First-principles data

When CsRbGeCl4 [I4mm] (+1% uniaxial strain along [110]) is calculated with PBEsol, the energy relative to the unstrained structure is 0.216 meV per atom and the σ_uniaxial (tensile > 0) is 0.217 GPa.
When Zr3S3SeTe2 [Cm, No. 8] ((001) biaxial strain, ε = +3%) is calculated with optPBE-vdW, the energy relative to the unstrained structure is 18.87 meV per atom and the avg. in-plane stress (+ = tension) is 3.585 GPa.
When Pb3SeTe2 [Immm, No. 71] ((001) biaxial strain, ε = +1%) is calculated with r2SCAN, the energy relative to the unstrained structure is 1.760 meV per atom and the avg. in-plane stress (+ = tension) is 0.836 GPa.
We ran PBEsol+D3 on 2H-SnS2 [P-3m1] (+1.2% shear strain between [0001] and [11-20]) and found that its energy relative to the unstrained structure is 0.165 meV per atom and its τ is 0.216 GPa.
When HfGeO4 [Cmmm, No. 65] ((001) biaxial strain, ε = +3%) is calculated with MACE-MPA-0 (machine-learned potential), the energy relative to the unstrained structure is 18.80 meV per atom and the avg. in-plane stress (+ = tension) is 8.571 GPa.
When KLaTi2O6 [C2/m] (+1% uniaxial strain along [010]) is calculated with MACE-MPA-0 (machine-learned potential), the energy relative to the unstrained structure is 0.722 meV per atom and the σ_uniaxial (tensile > 0) is 1.348 GPa.
We ran EAM (force field) on Zr2CoNi [P21/m, No. 11] ((001) biaxial strain, ε = -1%) (remark: doubtful: it relaxed to a cell whose proportions differ from the given one's by over 8%) and found that its energy relative to the unstrained structure is 1.281 meV per atom and its avg. in-plane stress (+ = tension) is -1.285 GPa.
When Mg2Cd3S5 [R-3m, No. 166] ((10-10) biaxial strain, ε = -2%) is calculated with PET-OMAD-S+D3(BJ) (machine-learned potential), the energy relative to the unstrained structure is 7.220 meV per atom and the avg. in-plane stress (+ = tension) is -3.244 GPa.